Calculated properties

Pt atom occupying an Ta site in amorphous Ta50C25N25, site average; RPBE on r2SCAN geometries (remark: not checked against measurements; a learned potential made the glass; some hops end in hardly any well; some hops differ from the host atom's; sites were chosen for an easy hop of the host's atom); activation energy of the vacancy hop relative to Ta's own (barrier difference less binding): -0.46 eV